Simulation summary

## CoPtAl2 (space group Imm2)
MS2 results
remark: doubtful: the average over energy may be far from the value at the Fermi level itself, and can even change the other way
average DOS within approximately ±0.4 eV of the Fermi level: 0.363 states/eV per atom

## Ta5TiC3Si3 (space group Cm)
DFT (r2SCAN) results
average DOS within approximately ±0.4 eV of the Fermi level: 0.395 states/eV per atom

## TiTa₅Ru₆ (space group P2/m), (010) plane strained biaxially by -1%
DFT-PBE results
average DOS within approximately ±0.4 eV of the Fermi level: 0.622 states/eV per atom
E(ε) − E(0): 3.859 meV per atom
mean in-plane stress σ∥ (positive = tensile): -3.953 GPa

## SnTaSe4 (space group P-3m1)
PBE+D3(BJ) results
remark: doubtful
average DOS within approximately ±0.4 eV of the Fermi level: 0.553 states/eV per atom

## HfZrVN3 (space group P3m1)
MS2 results
remark: doubtful
average DOS within approximately ±0.4 eV of the Fermi level: 0.527 states/eV per atom

## Hf₃Al₃C₅ (space group P6₃/mmc), 5 GPa
WC results
average DOS within approximately ±0.4 eV of the Fermi level: 0.081 states/eV per atom

## SnSi2 (space group C2/m), +1% uniaxial strain along [001]
SCAN results
average DOS within approximately ±0.4 eV of the Fermi level: 0.134 states/eV per atom

## TaNb₅N₆ (space group R32), 9 GPa
DFT-PBE results
average DOS within approximately ±0.4 eV of the Fermi level: 0.115 states/eV per atom

## LiV₂O₄ spinel
DFT-PBEsol results
average DOS within approximately ±0.4 eV of the Fermi level: 0.649 states/eV per atom
spin polarisation near the Fermi level: 63.23 %
largest local magnetic moment (spin contribution): 0.952 μB

## Be₁₂Pt (space group I4/mmm), +2.25% [001] uniaxial strain
AM05 results
average DOS within approximately ±0.4 eV of the Fermi level: 0.153 states/eV per atom
E(ε) − E(0): 4.037 meV per atom
uniaxial stress (+ tensile, − compressive): 6.762 GPa

## ordered WSnS₂.₅Te₁.₅ (space group P3m1), (0001) plane strained biaxially by +0.5%
rev-vdW-DF2 results
average DOS within approximately ±0.4 eV of the Fermi level: 0.263 states/eV per atom
E(ε) − E(0): 0.553 meV per atom
mean in-plane stress σ∥ (positive = tensile): 0.786 GPa

## CoAuAg₂ (space group Pmm2), FM spin arrangement
DFT (LDA) results
average DOS within approximately ±0.4 eV of the Fermi level: 0.942 states/eV per atom
spin polarisation near the Fermi level: -66.64 %
largest local magnetic moment (spin contribution): 1.674 μB

## ReSeO₆ (space group P6/mmm), 1.5 GPa
DFT-PBE results
remark: doubtful
average DOS within approximately ±0.4 eV of the Fermi level: 0.194 states/eV per atom

## orthorhombic MnAl₆, (001) plane strained biaxially by +2.25%
DFT-PBEsol results
average DOS within approximately ±0.4 eV of the Fermi level: 0.355 states/eV per atom

## B₂NP (space group P3m1)
PBE+D3 results
average DOS within approximately ±0.4 eV of the Fermi level: 0.231 states/eV per atom

## ordered Ti₀.₂₅Zr₀.₇₅S₀.₅Se₁.₅ (space group Pm)
DFT-PBE results
average DOS within approximately ±0.4 eV of the Fermi level: 0.172 states/eV per atom

## HfSiC2 (space group P3m1), on the lattice of GeSiC2
DFT-PBEsol results
average DOS within approximately ±0.4 eV of the Fermi level: 0.389 states/eV per atom

## HfV3O8 (space group Cm)
DFT-PBEsol results
average DOS within approximately ±0.4 eV of the Fermi level: 0.407 states/eV per atom
spin polarisation near the Fermi level: 89.03 %
largest local magnetic moment (spin contribution): 1.151 μB

## Si2CGe (space group P3m1)
rev-vdW-DF2 results
average DOS within approximately ±0.4 eV of the Fermi level: 0.219 states/eV per atom

## Pb₆C₅ (space group C2/m), lattice fixed to that of Sn₆C₅
DFT-PBEsol results
average DOS within approximately ±0.4 eV of the Fermi level: 0.349 states/eV per atom

## Ti₃Ta₂NbC₆ (space group P3m1), +2.4% (0001) biaxial strain, out-of-plane dimension fixed
DFT-PBE results
average DOS within approximately ±0.4 eV of the Fermi level: 0.301 states/eV per atom

## SbB₂As₃ (space group P-6m2)
optB88-vdW results
average DOS within approximately ±0.4 eV of the Fermi level: 0.158 states/eV per atom

## Cu₂CoSe₃ (space group P-6m2)
AM05 results
average DOS within approximately ±0.4 eV of the Fermi level: 0.720 states/eV per atom
spin polarisation near the Fermi level: -41.83 %
largest local magnetic moment (spin contribution): 1.715 μB

## HfVN2 (space group Pmmm), -2.25% biaxial strain in the (001) plane
DFT-PBE results
average DOS within approximately ±0.4 eV of the Fermi level: 0.367 states/eV per atom
largest local magnetic moment (spin contribution): 1.651 μB
E(ε) − E(0): 22.18 meV per atom
mean in-plane stress σ∥ (positive = tensile): -15.56 GPa